DFT results

- KHf2PbS6 (space group C2/c): r2SCAN avg. 1NN shell distance (S site) 2.602 Å
- CuNpS<sub>2</sub> (space group P2<sub>1</sub>/c): PBEsol avg. 1NN shell distance (S site) 2.530 Å
- HfSi<sub>3</sub>S<sub>8</sub> (space group C2/m): r2SCAN (remark: doubtful: the result may have an error that comes from the set-up or the analysis) avg. 1NN shell distance (S site) 2.341 Å
- ordered MgTe<sub>0.5</sub>S<sub>2.5</sub> (space group C2/c): r2SCAN avg. 1NN shell distance (S site) 2.557 Å
- NbBi<sub>2</sub>KS<sub>6</sub> (space group C2/m): PBEsol avg. 1NN shell distance (S site) 2.887 Å
- RuS<sub>4</sub> (space group C2/c): r²SCAN+D3(BJ) avg. 1NN shell distance (S site) 2.059 Å
- TiS2 (space group C2/m): HSE06 avg. 1NN shell distance (S site) 2.381 Å
- SnWS<sub>4</sub> (space group Cm): r²SCAN+rVV10 (remark: doubtful: the result may have an error that comes from the set-up or the analysis) avg. 1NN shell distance (S site) 2.494 Å
- Sc<sub>2</sub>Ge<sub>2</sub>S<sub>7</sub> (space group C2/m): r2SCAN avg. 1NN shell distance (S site) 2.209 Å